HSE06 on r2SCAN geometries predicts that a Ga atom (bonded to 4 O at 1.83 to 1.89 Å) (the higher in coupling of 2 such) in In-Ga-Zn oxide (amorphous, 1:4:1 metal atomic ratio) (non-defective cell, melt-quench realization 4) (remark: such values missed their lab check; a learned potential made the glass) has a nuclear quadrupole coupling constant C_Q of ⁷¹Ga of 16.3 MHz.

r2SCAN meta-GGA predicts that a Ga atom (bonded to 4 O; 3.44 Å from the defect) at an O vacancy (charge 0; the missing O was bonded to 2 Ga and 1 Zn; nearest metals Zn at 1.4 Å, Ga at 1.7 Å, Ga at 3.0 Å, Ga at 3.1 Å and Ga at 3.4 Å) in non-crystalline Ga-Zn oxide of metal composition Ga:Zn = 1:1 (remark: such values missed their lab check; a learned potential made the glass) has a nuclear quadrupole coupling constant C_Q of ⁷¹Ga of 13.4 MHz and an asymmetry ηQ of the quadrupole coupling tensor of 0.55.

r2SCAN meta-GGA gives a Ga atom (bonded to 5 O at 1.90 to 1.93 Å) in non-crystalline Ga-Zn oxide of metal composition Ga:Zn = 5:1 (non-defective cell, melt-quench realization 5) (remark: such values missed their lab check; a learned potential made the glass) a nuclear quadrupole coupling constant C_Q of ⁷¹Ga of -14.7 MHz and an asymmetry ηQ of the quadrupole coupling tensor of 0.41.

LAK on r2SCAN geometries predicts that a Ga atom (bonded to 5 O; 3.58 Å from the defect) at an O vacancy (charge +2; the missing O was bonded to 1 In and 3 Ga; nearest metals Ga at 2.2 Å, Ga at 2.3 Å, Ga at 2.3 Å, In at 2.7 Å and Ga at 3.0 Å) in non-crystalline In-Ga oxide of metal composition In:Ga = 1:1 (remark: such values missed their lab check; a learned potential made the glass) has a nuclear quadrupole coupling constant C_Q of ⁷¹Ga of -13.7 MHz.

LAK on r2SCAN geometries predicts that a Ga atom (with a share of the trapped electrons; neighbours O at 1.81, 1.93 and 1.99 Å; nearest metal Ga at 2.66 Å; 1.48 Å from the defect) at an O vacancy (charge 0; the missing O was bonded to 2 Ga and 1 Zn; nearest metals Ga at 1.5 Å, Ga at 1.5 Å, Zn at 2.0 Å, Ga at 2.9 Å and Zn at 3.5 Å) in amorphous In-Ga-Zn oxide (In:Ga:Zn = 1:3:2) (remark: such values missed their lab check; a learned potential made the glass) has a nuclear quadrupole coupling constant C_Q of ⁷¹Ga of -24.7 MHz and an asymmetry ηQ of the quadrupole coupling tensor of 0.67.

r2SCAN meta-GGA gives a Ga atom (bonded to 4 O at 1.82 to 1.94 Å) in non-crystalline In-Ga oxide of metal composition In:Ga = 1:5 (non-defective cell, melt-quench realization 8) (remark: such values missed their lab check; a learned potential made the glass) a nuclear quadrupole coupling constant C_Q of ⁷¹Ga of 15.3 MHz and an asymmetry ηQ of the quadrupole coupling tensor of 0.51.

HSE06 on r2SCAN geometries predicts that a Ga atom (bonded to 5 O at 1.86 to 2.06 Å) (the lower in coupling of 2 such) in amorphous In-Ga oxide (In:Ga = 1:2) (defect-free, quenched sample 8) (remark: such values missed their lab check; a learned potential made the glass) has a nuclear quadrupole coupling constant C_Q of ⁷¹Ga of -15.2 MHz.

r2SCAN meta-GGA predicts that a Ga atom (bonded to 5 O at 1.86 to 2.19 Å) in Ga2O3 in the amorphous phase (non-defective cell, melt-quench realization 6) (remark: such values missed their lab check; a learned potential made the glass) has a nuclear quadrupole coupling constant C_Q of ⁷¹Ga of 9.1 MHz and an asymmetry ηQ of the quadrupole coupling tensor of 0.76.

HSE06 on r2SCAN geometries gives a Ga atom (bonded to 4 O; 3.64 Å from the defect) at interstitial H (charge +1; as a hydroxyl; nearest metals Ga at 2.3 Å, Zn at 2.4 Å, Ga at 2.5 Å, Ga at 2.5 Å and Zn at 2.6 Å) in non-crystalline Ga-Zn oxide of metal composition Ga:Zn = 2:1 (remark: such values missed their lab check; a learned potential made the glass) a nuclear quadrupole coupling constant C_Q of ⁷¹Ga of -16.6 MHz.

LAK on r2SCAN geometries predicts that a Ga atom (bonded to 4 O; 2.75 Å from the defect) at an O vacancy (charge +2; the missing O was bonded to 2 In, 1 Ga and 1 Zn; nearest metals In at 2.3 Å, In at 2.6 Å, Zn at 2.7 Å, Ga at 2.7 Å and In at 3.4 Å) in In-Ga-Zn oxide (amorphous, 2:3:1 metal atomic ratio) (remark: such values missed their lab check; a learned potential made the glass) has a nuclear quadrupole coupling constant C_Q of ⁷¹Ga of 24.2 MHz.

LAK on r2SCAN geometries predicts that a Ga atom (bonded to 4 O; 3.98 Å from the defect) at an O vacancy with one H 2.1 Å away (charge +1; as H on metal; the missing O was bonded to 3 Ga; the metals nearest to the vacant site are Ga at 1.9 Å, Ga at 2.2 Å, Ga at 2.4 Å, Zn at 2.6 Å and Zn at 2.7 Å) in non-crystalline Ga-Zn oxide of metal composition Ga:Zn = 1:2 (remark: such values missed their lab check; a learned potential made the glass) has a nuclear quadrupole coupling constant C_Q of ⁷¹Ga of 23.0 MHz.

HSE06 on r2SCAN geometries predicts that a Ga atom (bonded to 4 O at 1.82 to 1.88 Å) in In-Ga-Zn oxide (amorphous, 3:2:1 metal atomic ratio) (non-defective cell, melt-quench realization 4) (remark: such values missed their lab check; a learned potential made the glass) has a nuclear quadrupole coupling constant C_Q of ⁷¹Ga of 10.6 MHz.

LAK on r2SCAN geometries predicts that a Ga atom (bonded to 5 O; 2.53 Å from the defect) at interstitial H (charge +1; as a hydroxyl; nearest metals Ga at 2.4 Å, Ga at 2.5 Å, Zn at 2.9 Å, In at 3.1 Å and Ga at 3.2 Å) in In-Ga-Zn oxide (amorphous, 1:2:1 metal atomic ratio) (remark: such values missed their lab check; a learned potential made the glass) has a nuclear quadrupole coupling constant C_Q of ⁷¹Ga of -24.5 MHz.

r2SCAN meta-GGA predicts that a Ga atom (bonded to 4 O; 2.92 Å from the defect) at interstitial H (charge -1; as H on metal; nearest metals Zn at 1.6 Å, Ga at 2.9 Å, In at 3.0 Å, Zn at 3.0 Å and In at 3.5 Å) in In-Ga-Zn oxide (amorphous, 2:1:2 metal atomic ratio) (remark: such values missed their lab check; a learned potential made the glass; usually not the lowest form at this charge; the sign means little, as η is near 1) has a nuclear quadrupole coupling constant C_Q of ⁷¹Ga of -20.3 MHz and an asymmetry ηQ of the quadrupole coupling tensor of 0.92.

r2SCAN meta-GGA gives a Ga atom (bonded to 4 O at 1.82 to 1.88 Å) in In-Ga-Zn oxide (amorphous, 1:3:6 metal atomic ratio) (non-defective cell, melt-quench realization 7) (remark: such values missed their lab check; a learned potential made the glass) a nuclear quadrupole coupling constant C_Q of ⁷¹Ga of -14.1 MHz and an asymmetry ηQ of the quadrupole coupling tensor of 0.33.